DFT results

amorphous 5:1:3 indium-gallium-zinc oxide, O atom (neighbours Ga at 1.82 Å (which has 4 O), Ga at 1.87 Å (3 O), Zn at 2.04 Å (5 O); 3.13 Å from the defect) at an O vacancy (charge 0; the missing O was bonded to 1 Ga and 2 Zn; nearest metals Ga at 1.6 Å, Zn at 1.7 Å, Zn at 1.8 Å, In at 3.0 Å and Ga at 3.4 Å) by HSE06 on r2SCAN geometries (remark: such values missed their lab check; a learned potential made the glass) → quadrupole coupling C_Q of ¹⁷O 5.90 MHz, field-gradient asymmetry η 0.21
8-formula-unit anatase TiO2 cell containing 2 substitutional Y_Ti and 2 interstitial Li_i, lowest-energy config. found, stress = 0, SG P-1 by DFT-PBEsol (remark: not checked against measurements; the anatase cell is partly reconstructed) → lowest zone-center optical phonon (26-atom cell, no LO-TO splitting) 62 cm-1, highest zone-center optical phonon (26-atom cell, no LO-TO splitting) 846 cm-1
gaseous VI, name: vanadium monoiodide by ωB97M-V without VV10//ωB97X-D3(BJ) → dipole moment 5.19 D
clean (110) facet of W, reaction [S]* + Hf(OiPr)4 → OiPr* + [S]Hf(OiPr)3* (Hf(OiPr)4 = tetraisopropoxohafnium) at a full inhibitor layer of butanethiol (bound by BuSH → C4H9* + S* + ½ H2; 2.7 per nm²), 1.48 nm² periodic slab, gas held at 10 Pa by transition-state theory on r2SCAN+rVV10 (remark: not checked against measurements; an unconfirmed saddle; the product can fall back, so it assumes a further step that takes 1 s; with estimated vibrations) → log10 of the net rate per site in s⁻¹, ignoring competing reactions (150 °C) -19.2, log10 of the net rate per site in s⁻¹, ignoring competing reactions (250 °C) -19.2, log10 of the net rate per site in s⁻¹, ignoring competing reactions (350 °C) -19.1
intact Si–O bond near the amorphous SiO2/amorphous InGaZnO4 interface, 0.4 Å into the amorphous InGaZnO4 from interface 1, total charge 0, reaction: Si-O + H2S → Si-SH + H-O by HISS (remark: one path at one site in one model; not checked against measurements) → forward barrier 3.92 eV, reverse barrier 2.43 eV, reaction energy (final less initial state) 1.48 eV
fluorinated hexagonal wurtzite (P6_3mc) ZnO(10-10) with 11.9 F/nm², ligand transfer F* + GeCl4 → Cl* + GeFCl3, which hands Cl to a top Zn atom (originally bonded to 4 F and 1 O), A = 1.34 nm² per surface cell by transition-state theory on ωB97M-V//r2SCAN+rVV10 (remark: r2SCAN+rVV10 missed its lab check on barriers; the surface is metastable, as it has a lower form) → log10 of the rate of crossing the barrier in s⁻¹ (from the gas at 1 Torr, per free site, 150 °C) 0.2, log10 of the rate of crossing the barrier in s⁻¹ (from the gas at 1 Torr, per free site, 250 °C) 0.4, log10 of the rate of crossing the barrier in s⁻¹ (from the gas at 1 Torr, per free site, 350 °C) 0.5, log10 of the rate constant of crossing the barrier in s⁻¹ (from the adsorbed state, 150 °C) 5.3, log10 of the rate constant of crossing the barrier in s⁻¹ (from the adsorbed state, 250 °C) 6.6, log10 of the rate constant of crossing the barrier in s⁻¹ (from the adsorbed state, 350 °C) 7.4
Sr/Ti co-substituted wurtzite AlN with cation-site fractions of 12.5% Sr and 12.5% Ti, relaxed lattice parameters and positions (zero stress), one Al36Sr6Ti6N48 SQS, no configurational averaging by DFT (LDA) → longitudinal sound speed along c at open circuit 8.80 km/s
intermediate (IM) formed from ZrCl4 and SiF2 en route to the insertion product Zr(SiClF2)Cl3 in the gas phase, total spin 0, having both the existing and the new bonds by ωB97M-V//ωB97X-D3(BJ) (remark: not checked against measurements) → enthalpy at 298 K relative to the separated reactants -47.7 kJ/mol
substitutional Al on the Ti site in amorphous Ti38B25N37, site average by DFT (r2SCAN) (remark: not checked against measurements; a learned potential made the glass; sites were chosen for an easy hop of the host's atom) → binding energy to a neighbouring Ti vacancy (positive if they attract) 0.19 eV, barrier to hop into a neighbouring Ti vacancy 0.85 eV, activation energy of the vacancy hop relative to Ti's own (barrier difference less binding) -0.74 eV
gaseous FeF2(CO)⁺, sextet, cation of: carbonyldifluoroiron by ωB97M-V//ωB97X-D3(BJ) → electronic energy of the quartet relative to the sextet 0.33 eV
copper (space group No. 225), interstitial B-B pair, supercell of 108 sites, d(B–B) = 4.29 Å, no host neighbors in common, CN(B–Cu) = 6 each by PBEsol on rescaled r2SCAN geometries (remark: not checked against measurements; the lone B has another site of nearly the same energy; the interaction reaches far, so further shells and periodic images may matter; may not be converged with the k-mesh) → binding energy (positive if they attract) 0.084 eV
zirconium disilicide (space group No. 63), randomly distributed Zr vacancies, 11.8 defects per 100 lattice sites, i.e. 35% of the Zr sublattice by DFT-PBEsol (remark: many defects may have changed form on relaxing; a cell changed shape, which a film might not allow) → shortest distance from Zr to the nearest Zr 3.18 Å, shortest distance from Zr to the nearest Si 2.57 Å, shortest distance from Si to the nearest Si 2.31 Å
gold (space group No. 225), exchange of a solute Sb atom with a neighboring Au vacancy, jump vector (0, 0.5, 0.5) in fractional coordinates, jump length 2.92 Å by r2SCAN + a wind-force scattering model (remark: this method missed its lab check) → electron-wind coefficient K, the wind's effective charge times the resistivity (negative if pushed along the electron flow) (current along the jump) -492 μΩ cm
K4P3 (space group Cmcm), r2SCAN structure, axes a < b < c by HSE06 + Boltzmann transport with a constant mean free path (remark: the same calculation in r2SCAN missed its lab check; without dispersion, so weakly bound layers or chains may lie too far apart; a component's sign depends on the scattering that is assumed; so anisotropic that a polycrystal's value can lie far from the mean; numerically unsure, as it hardly conducts in one direction) → ordinary weak-field Hall coefficient at 295 K (negative if electron-like) (field along a) 134 ×10⁻¹⁰ m³/C, ordinary weak-field Hall coefficient at 295 K (negative if electron-like) (field along b) -0.832 ×10⁻¹⁰ m³/C, ordinary weak-field Hall coefficient at 295 K (negative if electron-like) (field along c) -4.14 ×10⁻¹⁰ m³/C, ordinary weak-field Hall coefficient at 295 K (negative if electron-like) (averaged over directions) 43.2 ×10⁻¹⁰ m³/C
oxygen interstitial in the subsurface region of RuAl(100) (Al-terminated), O coverage of 1.4 atoms/nm², most favorable site at most 2.15 Å beneath the surface by rev-vdW-DF2 (remark: this method missed its lab check on pure metals) → absorption energy (O taken from gaseous H2O minus H2, negative if exothermic) 2.39 eV, energy relative to O on the surface 3.62 eV
gas-phase dissociative ionization e⁻ + Ru(CO)3(CNMe) → Ru(CO)2(CNMe)⁺ + CO + 2 e⁻, CNMe: methyl isocyanide by r2SCAN-D4//ωB97X-D3(BJ) (remark: not checked against measurements) → thermochemical threshold energy at 0 K 8.66 eV
AlH(hfac)* → AlH* + hfac* on the Rh(111) surface, hfac: hexafluoroacetylacetonate by rev-vdW-DF2 (remark: this method puts whole depositions too far uphill) → reaction energy (each species adsorbed separately) 1.37 eV
free-standing (011) slab of monoclinic (P21/c) Hf0.5Zr0.5O2 with 8 cation layers, 4 H2O adsorbed on each side of the slab per 38 Å² cell, alternating Hf and Zr cation planes by r2SCAN+rVV10 (remark: not checked against measurements; some molecules are loosely bound and turn easily; sensitive to the arrangement of H) → mean cation Bader charge in cation layer 1 (counted from the face with the higher vacuum level) 2.69 e, mean cation Bader charge in cation layer 2 (counted from the face with the higher vacuum level) 2.67 e, mean cation Bader charge in cation layer 3 (counted from the face with the higher vacuum level) 2.66 e, mean cation Bader charge in cation layer 4 (counted from the face with the higher vacuum level) 2.66 e, mean cation Bader charge in cation layer 5 (counted from the face with the higher vacuum level) 2.66 e, mean cation Bader charge in cation layer 6 (counted from the face with the higher vacuum level) 2.66 e
gas-phase reaction NBr → N + Br by ωB97M(2)//PBE0-D3(BJ) (remark: not checked against measurements) → bond dissociation enthalpy at 298 K 199.3 kJ/mol
CH3CH(CH3)C(CH3)CH3 adsorbed on the Ru(10-15) surface by RPBE//rev-vdW-DF2 (remark: the same calculation in rev-vdW-DF2 missed its lab check) → formation energy (against CH4(g) and H2(g)) 4.97 eV
Ru12Sc2P7 (space group No. 174), r²SCAN geometry by hybrid DFT (HSE06) → ballistic conductance per area (across the (0001) plane) 0.376 ×10¹⁵ S/m², ballistic conductance per area (across the (10-10) plane) 0.159 ×10¹⁵ S/m², ballistic conductance per area (across the (11-20) plane) 0.158 ×10¹⁵ S/m², ballistic conductance per area (across the (10-11) plane) 0.347 ×10¹⁵ S/m²
amorphous 1:4:1 indium-gallium-zinc oxide, In atom (neighbours O at 2.03, 2.09, 2.13, 2.19 and 2.30 Å; nearest metal Ga at 2.83 Å; 2.17 Å from the defect) at an O vacancy (charge +2; the missing O was bonded to 1 In and 2 Ga; nearest metals In at 2.2 Å, Ga at 2.7 Å, Ga at 2.8 Å, In at 3.3 Å and Ga at 3.5 Å) by HSE06 on r2SCAN geometries (remark: such values missed their lab check, which had only other elements; a learned potential made the glass) → quadrupole coupling C_Q of ¹¹⁵In -328 MHz, field-gradient asymmetry η 0.59
HfI4 adsorbed on amorphous HfO2 with 6.7 OH per nm², coverage 0.84 per nm², intact by r2SCAN+rVV10 (remark: one small patch, and a learned potential made the glass) → net Bader charge on the adsorbate -0.06 e, vacuum level shift on adsorption 1.55 eV
tBuOH adsorbed on bare Co(0001), adsorbed without dissociation, 1.19/nm² by vdW-DF2 (remark: the same calculation in r2SCAN+rVV10 missed its lab check) → adsorption energy (negative if bound) -0.53 eV